DFT results

r²SCAN+D3(BJ) predicts that neutral V$_{\mathrm{S}}$ (site 2 of 2) in trigonal Hf$_{3}$S$_{4}$Te$_{2}$ (P$\bar{3}$m1, No. 164) (36-atom cell, chemical potentials of the pure elements) has a defect formation enthalpy ΔH$_{f}$ of 4.89 eV.
r²SCAN predicts that As$_{\mathrm{N}}$ (site 1 of 2) in hexagonal Ta$_{4}$CN$_{3}$ (P$\bar{6}$m2, No. 187) (1 of 12 replaced) has an average DOS within approximately ±0.4 eV of the Fermi level of 0.352 states/eV per atom.
r²SCAN+D3(BJ) predicts that Sb$_{\mathrm{Se}}$ (site 9 of 9) in monoclinic MoTa$_{4}$SSe$_{9}$ (Cm, No. 8) (1 of 27 replaced) has a lattice parameter a of 5.920 Å, a lattice parameter b of 3.418 Å, a unit cell dimension c of 31.93 Å, an average nearest-neighbor distance at the 3-coordinate dopant site of 2.739 Å and a relative change in mean atomic volume of 0.347 %.
HISS+SOC gives the (100) surface of KInTe2 (I4/mcm) (17.1 Å film) a theoretical minimum direct energy gap of 2.086 eV.
LDA predicts that neutral F$_{\mathrm{i}}$ in trigonal ordered MoS$_{0.25}$Se$_{0.5}$Te$_{1.25}$ (P3m1, No. 156) (36-atom supercell) has a theoretical gap between the highest occupied and lowest unoccupied levels of 0.000 eV.
N12 gives hexagonal ZnV$_{4}$C$_{2}$S(11$\bar{2}$0) (P$\bar{6}$m2, No. 187) (d$_{slab}$ = 4.5 Å) (remark: doubtful: it includes the strain energy of another functional's geometry) a surface energy γ of 2.40 J/m^2.
GGA-PBEsol gives monoclinic Mo$_{2}$V$_{6}$Nb (C2/m, No. 12) a theoretical E$_{g}$ of 0.00 eV.
r²SCAN predicts that a neutral Pd-on-Mg antisite (next to 4 Hf, 2 Mg and 8 Pd) in Mg3HfPd4 (I4/mmm) (32-atom cell, from the pure elements) has a defect formation enthalpy ΔH$_{f}$ of 0.65 eV.